Calculated properties

| compound | space group | theory | result | measured |
|---|---|---|---|---|
| PdSn | Pnma | WC | calculated VBM–CBM gap 0.0 eV | band gap = 0 eV (B31, a metal, no gap) |
| lanthanum cobalt germanide La2Co3Ge | R-3m | GGA-PBEsol | ΔHf -0.3 eV/atom | - |